compound & space group & case & functional & remark & E_surf [J/m²] \\
\hline
BaGa2SiSe6 & P1 & (010) surface & r²SCAN & - & 0.35 \\
Y2Co3Si & R-3m & (01-12) surface & r²SCAN & - & 1.49 \\
Sc2Al (11-20) surface & P63/mmc & - & r2SCAN+rVV10 & - & 1.42 \\
Ca2GaSnN & P21/m & (012) surface & r2SCAN+rVV10 & - & 0.66 \\
Cs2Pb2Te3 (100) surface & C2/c & - & r2SCAN+rVV10 & perhaps lowered by a distortion & 0.28 \\
Ba2NbO(PO4)2F (10-1) surface & P21 & - & r²SCAN & - & 0.54 \\
Bi2Te3 (10-1) surface & C2/m & - & r2SCAN+rVV10 & perhaps lowered by a distortion & 0.24 \\
Ti3BiTe & P21/m & (001) surface & r²SCAN & - & 0.41 \\
AgCuInAlTe4 (101) surface & I-4 & - & r2SCAN+rVV10 & - & 0.47 \\
η-Ti4Cu2O (311) surface & - & - & r²SCAN & - & 2.20 \\
LaHo2Si4 (110) surface & Immm & - & r²SCAN & - & 1.11 \\
Zr2NbC3 (203) surface & Pnma & - & r²SCAN & - & 1.57 \\
Mg3CdS4 (210) surface & Pmn21 & - & r²SCAN & - & 0.58 \\
Hf3Cu2 (101) surface & P42/mnm & - & r2SCAN+rVV10 & - & 2.00 \\
Cd4Te6O13Cl6 & P-1 & (011) surface & r2SCAN+rVV10 & - & 0.53 \\
Tl2ZrTe3 (100) surface & P21/m & - & r²SCAN & - & 0.14 \\
Lu3Pt4 (14-50) surface & R-3 & - & r²SCAN & - & 1.33 \\
LaSbO4 (12-1) surface & P21/c & - & r2SCAN+rVV10 & - & 0.86 \\
TiNi6Ge (111) surface & Fm-3m & no spin & r²SCAN & - & 2.08 \\
CaAg16Cd7Si8S32 (100) surface & Cm & - & r²SCAN & - & 0.23 \\
Hf2ReOs & Fm-3m & (111) surface & r²SCAN & - & 3.07 \\
Ca3Ga2P4 (010) surface & C2/c & - & r²SCAN & - & 0.70 \\
Ca3Pd2Al9 (100) surface & Immm & - & r2SCAN+rVV10 & - & 1.24 \\
Ag2HgSiO4 & I-4 & (301) surface & r²SCAN & - & 0.46 \\
Ir3Al (010) surface & Imm2 & - & r²SCAN & - & 2.14 \\
Mg16Sn8Ge8P31N (20-3) surface & P1 & - & r²SCAN & - & 0.83 \\
Sc4SbTe4 (201) surface & C2/m & - & r2SCAN+rVV10 & - & 0.58 \\
Y3SnN2 & P63/mmc & (10-11) surface & r2SCAN+rVV10 & - & 1.49 \\
InMoS2 (0001) surface & P-6m2 & - & r²SCAN & - & 0.18 \\
LaAsP4 & P21/m & (120) surface & r2SCAN+rVV10 & - & 0.84 \\
Nb5Ga3 (301) surface & I4/mcm & - & r²SCAN & - & 2.36 \\
Ca11Al14O32 (010) surface & C2 & - & r²SCAN & may be polar & 1.39 \\